First-principles data

SrLa2SnO6 (space group R-3) was studied in DSH, where its calculated VBM–CBM gap equals 6.51 eV.